Computed values

- β-Si3N4(10-10) with 4.5 NH2 and 4.5 NH per nm², after adsorbing 3.0 HCl per nm², reaction HCl(g) → HCl(surface, split or whole), 1.32 nm² cell: RPBE//r2SCAN+rVV10 (remark: not checked against measurements) ΔEr averaged over coverage from 0 to this value -0.81 eV, mean ΔE_rxn from 1.5 nm⁻² up to this coverage -0.71 eV
- diamond(100)-(2×1), with one H on each dimer atom, after replacing 1.0 H per nm² by F, reaction H(surface) + 1/2 F2(g) → F(surface) + 1/2 H2(g), periodic surface cell, 1.01 nm² in area: r2SCAN+rVV10 (remark: this method missed its lab check on metals) ΔEr averaged over coverage from 0 to this value -2.17 eV
- initially bare tetragonal SrTiO3(001), SrO-ended, after replacing 9.9 O per nm² by S, reaction O(surface) + 1/2 S2(g) → S(surface) + 1/2 O2(g), 1.21 nm² cell: HSE06//r2SCAN+rVV10 (remark: not checked against measurements; the slab may be too thin; this coverage is unstable against its neighbours, or a lower structure was missed) ΔEr averaged over coverage from 0 to this value 1.76 eV
- Ag(100) slab, initially bare, with O surface coverage of 6.0 atoms per square nanometre, reaction 1/2 O2(g) → O(surface), periodic surface cell, 1.33 nm² in area: rev-vdW-DF2//r2SCAN+rVV10 (remark: r2SCAN+rVV10 missed its lab check) ΔEr averaged over coverage from 0 to this value -0.65 eV, mean ΔE_rxn from 3.0 nm⁻² up to this coverage -0.48 eV
- α-cristobalite SiO2(101) surface, reconstructed and NH2-decorated, after 0.6 HF/nm² have adsorbed, reaction HF(g) → HF(surface, split or whole), periodic surface cell, 1.63 nm² in area: r2SCAN+rVV10 (remark: not checked against measurements; the surface is metastable, as it has a lower form) ΔEr averaged over coverage from 0 to this value -1.19 eV
- originally adsorbate-free bixbyite Y2O3(111) following oxygen-to-bromine exchange (3.1 O removed per nm², 2 Br added per O removed), reaction O(surface) + 2 HBr(g) → 2 Br(surface) + H2O(g), periodic surface cell, 1.94 nm² in area: rev-vdW-DF2//r2SCAN+rVV10 (remark: not checked against measurements; a rebuilt layer, which a real surface needn't reach) ΔEr averaged over coverage from 0 to this value -2.85 eV, mean ΔE_rxn from 1.5 nm⁻² up to this coverage -2.25 eV
- initially bare monoclinic WO3(001), after replacing 1.8 O per nm² by 2 F each, reaction O(surface) + 2 HF(g) → 2 F(surface) + H2O(g), 1.08 nm² cell: rev-vdW-DF2//r2SCAN+rVV10 (remark: not checked against measurements) ΔEr averaged over coverage from 0 to this value -0.70 eV, mean ΔE_rxn from 0.9 nm⁻² up to this coverage -0.68 eV
- S adsorbed on clean ZrN(100), coverage 1.2 nm⁻², reaction H2S(g) → S(surface) + H2(g), periodic surface cell, 0.84 nm² in area: RPBE//r2SCAN+rVV10 (remark: not checked against measurements) ΔEr averaged over coverage from 0 to this value -1.19 eV
- Al(100) slab, initially bare, with S surface coverage of 6.3 atoms per square nanometre, reaction 1/2 S2(g) → S(surface), periodic surface cell, 1.27 nm² in area: rev-vdW-DF2//r2SCAN+rVV10 (remark: r2SCAN+rVV10 missed its lab check; a rebuilt layer, which a real surface needn't reach) ΔEr averaged over coverage from 0 to this value -2.63 eV, mean ΔE_rxn from 3.1 nm⁻² up to this coverage -2.63 eV
- (-111) surface of monoclinic ZrO2, bare at first, then loaded with 10.5 HBr per nm², reaction HBr(g) → HBr(surface, split or whole), periodic surface cell, 1.33 nm² in area: (RPA+rSE)@PBEsol//r2SCAN+rVV10 (remark: not checked against measurements; a rebuilt layer, which a real surface needn't reach; rSE may overbind here) ΔEr averaged over coverage from 0 to this value -0.89 eV
- AlN (0001) face bearing NH3 on one in four first-layer Al atoms and NH2 on all the others, once it has adsorbed 2.0 HF/nm², reaction HF(g) → HF(surface, split or whole), periodic surface cell, 1.00 nm² in area: RPBE//r2SCAN+rVV10 (remark: not checked against measurements; the polar slab has an unscreened field) ΔEr averaged over coverage from 0 to this value -1.76 eV, mean ΔE_rxn from 1.0 nm⁻² up to this coverage -1.76 eV
- Cl-substituted H/4H-SiC(0001) (one H atop each outermost Si, 3.1 H per nm² replaced), reaction H(surface) + HCl(g) → Cl(surface) + H2(g), periodic surface cell, 0.98 nm² in area: rev-vdW-DF2//r2SCAN+rVV10 (remark: r2SCAN+rVV10 missed its lab check on metals; on the hexagonally stacked one of this polytype's two terraces) ΔEr averaged over coverage from 0 to this value -0.94 eV, mean ΔE_rxn from 1.0 nm⁻² up to this coverage -0.94 eV
- initially bare Rh(111), after adsorbing 1.3 S per nm², reaction H2S(g) → S(surface) + H2(g), 0.75 nm² cell: r2SCAN+rVV10 (remark: this method missed its lab check; r2SCAN+rVV10's magnetism here may be an artefact) ΔEr averaged over coverage from 0 to this value -2.51 eV
- I/Ge(100), coverage 4.7 I nm⁻², adsorbed on the clean p(2×2) buckled-dimer reconstruction, reaction HI(g) → I(surface) + 1/2 H2(g), periodic surface cell, 1.28 nm² in area: HSE06//r2SCAN+rVV10 (remark: r2SCAN+rVV10 missed its lab check on metals) ΔEr averaged over coverage from 0 to this value -1.33 eV
- Si(111), with one OH on each top Si atom, after replacing 0.9 OH per nm² by F, reaction OH(surface) + HF(g) → F(surface) + H2O(g), 1.15 nm² cell: r2SCAN+rVV10 (remark: this method missed its lab check on metals) ΔEr averaged over coverage from 0 to this value -0.32 eV
- I adsorbed on clean InP(110), coverage 12.2 nm⁻², reaction HI(g) → I(surface) + 1/2 H2(g), periodic surface cell, 1.47 nm² in area: r2SCAN+rVV10 (remark: this method missed its lab check on metals; a lower structure may exist; a rebuilt layer, which a real surface needn't reach) ΔEr averaged over coverage from 0 to this value -0.94 eV